Simulation summary

PBEsol+D3(BJ) run on ordered Hg0.5Cd0.5Se (space group P3m1, No. 156) finished: lowest zone-center optical phonon frequency (negative if imaginary) = 19.69 cm^-1
PET-OMAD-S (machine-learned potential) run on tetragonal tungsten disilicide, [100] axis strained by -2.25%, remaining dimensions unchanged finished: lowest zone-center optical phonon frequency (negative if imaginary) = 270.7 cm^-1
GGA-PBEsol run on Th3Si2 (space group P4/mbm, No. 127), ε_biax = +2% in the (100) plane, all other strains zero finished: lowest zone-center optical phonon frequency (negative if imaginary) = 63.29 cm^-1
PBEsol+D3(BJ) run on ordered Mg0.5Zn0.5Se (space group P3m1, No. 156) finished: lowest zone-center optical phonon frequency (negative if imaginary) = 49.09 cm^-1
rigid-ion Morse (force field) run on ordered Sn0.5Si0.5O2 (space group Cmmm, No. 65), biaxially strained by -0.5% in the (001) plane finished: lowest zone-center optical phonon frequency (negative if imaginary) = -221.4 cm^-1
GGA-PBE run on BiVO4 (BVO) (space group P2/m, No. 10) finished: lowest zone-center optical phonon frequency (negative if imaginary) = -437.7 cm^-1
r²SCAN run on AgI (silver(I) iodide) (space group F-43m, No. 216), biaxially strained by +3% in the (001) plane finished: lowest zone-center optical phonon frequency (negative if imaginary) = 87.16 cm^-1, average high-frequency dielectric constant = 4.628, mean long-wavelength refractive index = 2.151; vs lab value: unstrained AgI (sphalerite, F-43m): refractive index 2.22 (at 589 nm); unstrained AgI (zinc blende, F-43m): electronic permittivity 4.72
GGA-PBEsol run on Ni2AgAl (space group Fm-3m, No. 225), lattice fixed to that of Ni2GaAl finished: lowest zone-center optical phonon frequency (negative if imaginary) = 206.0 cm^-1
PET-MAD-S 1.6 (machine-learned potential) run on CuAgCl2 (space group P4/mmm, No. 123), lattice fixed to that of NaAgCl2 finished: lowest zone-center optical phonon frequency (negative if imaginary) = -131.2 cm^-1
r²SCAN+D3(BJ) run on InGa2P3 (space group I-4m2, No. 119) finished: lowest zone-center optical phonon frequency (negative if imaginary) = 76.50 cm^-1, average high-frequency dielectric constant = 9.473, mean long-wavelength refractive index = 3.078
MACE-MPA-0 (machine-learned potential) run on LaAl2C (space group P6222, No. 180) finished: lowest zone-center optical phonon frequency (negative if imaginary) = 57.96 cm^-1
PBE+D3(BJ) run on SrPbPI (space group Pmm2, No. 25) finished: lowest zone-center optical phonon frequency (negative if imaginary) = -30.80 cm^-1
MACE-MPA-0 (machine-learned potential) run on IrCo2PtSi4 (space group Pm, No. 6) finished: lowest zone-center optical phonon frequency (negative if imaginary) = 86.85 cm^-1
vdW-DF-cx run on AuZn2 (space group I4/mmm, No. 139), uniaxial [110] strain of +1.5% finished: lowest zone-center optical phonon frequency (negative if imaginary) = 107.3 cm^-1
GGA-PBE run on NiSi3P4 (space group I-42m, No. 121), at 6 GPa finished: lowest zone-center optical phonon frequency (negative if imaginary) = 123.2 cm^-1
SevenNet-0 (machine-learned potential) run on WSiC2 (space group P63mc) finished: lowest zone-center optical phonon frequency (negative if imaginary) = 46.21 cm^-1